Y₃Ag₃Ga₈ (space group Immm) (r2SCAN structure, axes a < b < c) was studied in r²SCAN, where its ρ₀λ product along a (constant mean free path approximation) equals 27.7 ×10⁻¹⁶ Ω m², its resistivity–mean free path product for transport along b, constant-λ approximation equals 48.6 ×10⁻¹⁶ Ω m², its (ρ₀λ)_c, constant mean free path equals 29.6 ×10⁻¹⁶ Ω m² and its product of bulk resistivity and electron mean free path ρ0λ (constant λ, conductivity averaged over directions) equals 33.2 ×10⁻¹⁶ Ω m². Within r²SCAN, Ni₂ScAl (space group Fm3̄m) (r2SCAN structure) is found to have a ρ₀λ product (constant mean free path approximation) of 8.97 ×10⁻¹⁶ Ω m². Within r2SCAN + SOC, HfPtSi (space group Pnma) (r2SCAN structure, axes b < a < c) (remark: its Fermi surface is small, so slight doping could change this greatly) is found to have a ρ₀λ product along a (constant mean free path approximation) of 218 ×10⁻¹⁶ Ω m², a resistivity–mean free path product for transport along b, constant-λ approximation of 132 ×10⁻¹⁶ Ω m², a (ρ₀λ)_c, constant mean free path of 274 ×10⁻¹⁶ Ω m² and a product of bulk resistivity and electron mean free path ρ0λ (constant λ, conductivity averaged over directions) of 190 ×10⁻¹⁶ Ω m². Within HSE, CaNiGe₂ (space group Cmcm) (r2SCAN structure, axes c < a < b) is found to have a ρ₀λ product along a (constant mean free path approximation) of 14.3 ×10⁻¹⁶ Ω m², a resistivity–mean free path product for transport along b, constant-λ approximation of 18.4 ×10⁻¹⁶ Ω m², a (ρ₀λ)_c, constant mean free path of 10.9 ×10⁻¹⁶ Ω m² and a product of bulk resistivity and electron mean free path ρ0λ (constant λ, conductivity averaged over directions) of 13.9 ×10⁻¹⁶ Ω m².